Simulation summary

Crystal	Case	Theory	Remark	Initial-state O 1s core-level shift (CLS) from the mean binding energy of all O sites, averaged over the 4 with 3 In nearest neighbours [eV]	Average initial-state O 1s binding energy shift of the 3 atoms bonded to 3 In and 1 Ga, relative to the average over all O atoms [eV]	Average initial-state O 1s binding energy shift of the 3 atoms bonded to 3 In and 1 Zn, relative to the average over all O atoms [eV]	Average initial-state O 1s binding energy shift of the 11 atoms bonded to 1 In and 2 Ga, relative to the average over all O atoms [eV]	Site-averaged initial-state O 1s core-electron binding energy (CEBE) shift in the 1 In + 1 Ga + 1 Zn coordination environment (25 sites, zero at the mean of all O) [eV]	Site-averaged initial-state O 1s core-electron binding energy (CEBE) shift in the 1 In + 1 Ga + 2 Zn coordination environment (4 sites, zero at the mean of all O) [eV]
low-density amorphous InGaZnO₄ (5.24 g/cm³)	96 O atoms, defect-free, melt-quenched sample 5	r2SCAN	not checked against measurements; a learned potential made the glass	-0.29	0.11	-0.06	0.28	-0.14	0.17